DFT results

the reaction Rh(acac)(cod)* → Rh(cyclo[CH2CH2CHCHCH2CHCHCH])(acac)* + H* on Rh(111) precovered with 15.9 Zn per nm², 1.57 nm² cell, acac: acetylacetonate, cod: 1,5-cyclooctadiene | rev-vdW-DF2 (remark: this method missed its lab check on clean surfaces' barriers) | activation barrier from the adsorbed reactant: 1.59 eV | energy of the transition state relative to the gas-phase reactant: 0.76 eV
the reaction Al(CH3)2Cl* → Al(CH3)Cl* + CH3* on Al/Ni-terminated NiAl(110) precovered with 2.4 dmap per nm², 1.64 nm² cell, dmap: 1-dimethylamino-2-propoxide | optB88-vdW//rev-vdW-DF2 (remark: the same calculation in rev-vdW-DF2 missed its lab check on clean surfaces' barriers; the layer has a lower arrangement that the search missed; the barrier may be too high, as the path starts above the reactants' lowest state; the layer rearranges into a higher form than its reference, and a lower one may exist) | activation barrier from the adsorbed reactant: 0.43 eV
dissociation of adsorbed MoF6 into MoF5* and F* on Si-terminated Mo3Si(110) bearing 5.9 CH3 per nm², A = 1.35 nm² | r2SCAN+rVV10//rev-vdW-DF2 (remark: the same calculation in rev-vdW-DF2 missed its lab check on clean surfaces' barriers; the layer rearranges into a higher form than its reference, and a lower one may exist; DFT didn't follow the whole path) | activation barrier from the adsorbed reactant: 0.86 eV | energy of the transition state less that on the clean surface, both relative to the gas: 0.07 eV
TiBr4* → TiBr3* + Br* on Al-terminated Al3Ti(110) with 17.1 Al/nm² preadsorbed, A = 1.4 nm² | rev-vdW-DF2 (remark: this method missed its lab check on clean surfaces' barriers; DFT didn't follow the whole path) | activation barrier from the adsorbed reactant: 0.05 eV | energy of the transition state relative to the gas-phase reactant: -0.63 eV
the reaction CH3CH(CH3)OH* → CH3CH(CH3)O* + H* on Pt(111) | RPBE//rev-vdW-DF2 (remark: the reactant is unbound in this method, so this means little) | activation barrier from the adsorbed reactant: 1.02 eV
the reaction SiH2F* → SiH2* + F* on Si-terminated ZrSi2(021) (axes c < a < b) | rev-vdW-DF2 (remark: this method missed its lab check) | activation barrier from the adsorbed reactant: 0.72 eV
reaction Cu(Me-amd)* → Cu* + Me-amd* on Al-terminated θ-CuAl2(001) precovered with 15.7 Al per nm², 1.46 nm² cell, Me-amd: N,N'-dimethylacetamidinate | RPBE//rev-vdW-DF2 (remark: the surface itself rearranges; an adsorbed state may be short-lived) | activation barrier from the adsorbed reactant: 0.46 eV
reaction Hf(MeCp)(CH3)* → Hf(CH3)* + (MeCp)* on Si-terminated HfSi(210) (axes b < c < a) | r2SCAN+rVV10//rev-vdW-DF2 (remark: the same calculation in rev-vdW-DF2 missed its lab check) | activation barrier from the adsorbed reactant: 2.47 eV
reaction Al(CH3)Cl* → AlCl* + CH3* on Al/Rh-terminated RhAl(110) precovered with 5.9 Al(CH3) per nm², A = 1.01 nm² | optB88-vdW//rev-vdW-DF2 (remark: the same calculation in rev-vdW-DF2 missed its lab check on clean surfaces' barriers; the layer rearranges into a higher form than its reference, and a lower one may exist; a lower path, on which other bonds change too, may exist; only an estimate, as no saddle converged) | activation barrier from the adsorbed reactant: 3.58 eV | reverse activation barrier from the separately adsorbed products: 2.25 eV | energy of the transition state less that on the clean surface, both relative to the gas: 3.38 eV
reaction Ir(C2H4)2(Cp)* → Ir(C2H4)2* + (Cp)* on Ir(211) precovered with 1.6 (Cp) per nm², A = 1.82 nm² | optB88-vdW//rev-vdW-DF2 (remark: the same calculation in rev-vdW-DF2 missed its lab check on clean surfaces' barriers; an adsorbate's ring lies on the surface, and has nearly left its metal; the barrier may be too high, as the path starts above the reactants' lowest state; the saddle has no imaginary mode on a rigid slab) | activation barrier from the adsorbed reactant: 0.35 eV
the reaction RuF5* → RuF4* + F* on Al-terminated RuAl(100) precovered with 5.6 CH3 per nm², 1.07 nm² cell | optB88-vdW//rev-vdW-DF2 (remark: the same calculation in rev-vdW-DF2 missed its lab check on clean surfaces' barriers; the layer rearranges into a higher form than its reference, and a lower one may exist) | activation barrier from the adsorbed reactant: 0.54 eV | reverse activation barrier from the separately adsorbed products: 2.22 eV | energy of the transition state less that on the clean surface, both relative to the gas: 1.48 eV
reaction Ni(CO)* → Ni* + CO* on Si-terminated NiSi2(111) precovered with 15.6 Ni per nm², A = 1.15 nm² | optB88-vdW//rev-vdW-DF2 (remark: the same calculation in rev-vdW-DF2 missed its lab check on clean surfaces' barriers) | activation barrier from the adsorbed reactant: 0.94 eV | reverse activation barrier from the separately adsorbed products: 0.64 eV